Simulation summary

ordered Zr$_{0.75}$Ti$_{0.25}$O$_2$ [#121], Ga atom occupying a Zr lattice site / the study of a defect (r2SCAN, against HSE06's band edges, with one trapped carrier's self-interaction removed) / E$_{form}$ (mid-gap Fermi level, growth conditions favoring the defect): 0.15 eV
scheelite-type ScVO4 [I41/a], Sr on Sc's site / the study of a defect (r2SCAN, against HSE06's band edges) / E$_{form}$ (mid-gap Fermi level, growth conditions favoring the defect): 1.58 eV
strontium orthostannate (Sr$_2$SnO$_4$) [#64], interstitial F / the study of a defect (r2SCAN, against HSE06's band edges, with one trapped carrier's self-interaction removed) / E$_{form}$ (mid-gap Fermi level, growth conditions favoring the defect): 1.16 eV / ΔE$_f$ of the interstitial (E$_F$ at mid-gap, μ of the pure element): -2.71 eV
ordered In$_{0.5}$Al$_{0.5}$P [#115], Zn atom occupying an In lattice site / the study of a defect (r2SCAN, against HSE06's band edges) / E$_{form}$ (mid-gap Fermi level, growth conditions favoring the defect): 0.03 eV
Ba3ScBi3 [Cmce], Cu on Sc's site / the study of a defect (r2SCAN+rVV10, against HSE06's band edges, with one trapped carrier's self-interaction removed) / E$_{form}$ (mid-gap Fermi level, growth conditions favoring the defect): 1.17 eV
HgGaSbTe [#160], interstitial H / the study of a defect (r2SCAN+rVV10, against HSE06's band edges) / E$_{form}$ (mid-gap Fermi level, growth conditions favoring the defect): 1.56 eV
Lu2Zr2O7 [C2/m], interstitial H / the study of a defect (r2SCAN, against HSE06's band edges) / E$_{form}$ (mid-gap Fermi level, growth conditions favoring the defect): 0.61 eV
YBiO$_3$ [#161], interstitial S / the study of a defect (r2SCAN, against HSE06's band edges) / E$_{form}$ (mid-gap Fermi level, growth conditions favoring the defect): 2.98 eV / ΔE$_f$ of the interstitial (E$_F$ at mid-gap, μ of the pure element): 2.23 eV
Cu$_6$Zn$_3$Sn$_3$Se$_4$S$_8$ [#8], Pt atom occupying a Cu lattice site / the study of a defect (r2SCAN, against HSE06's band edges) / E$_{form}$ (mid-gap Fermi level, growth conditions favoring the defect): 2.16 eV
BaTa6O16 [Amm2], V on Ta's site / the study of a defect (r2SCAN, against HSE06's band edges) / E$_{form}$ (mid-gap Fermi level, growth conditions favoring the defect): 1.24 eV
NiSi$_{64}$ [#166], Tl atom occupying a Ni lattice site / the study of a defect (r2SCAN, against HSE06's band edges) / E$_{form}$ (mid-gap Fermi level, growth conditions favoring the defect): 2.87 eV
silicon dioxide (SiO$_2$) [#8], Ga atom occupying a Si lattice site / the study of a defect (r2SCAN, against HSE06's band edges, with one trapped carrier's self-interaction removed) / E$_{form}$ (mid-gap Fermi level, growth conditions favoring the defect): 1.28 eV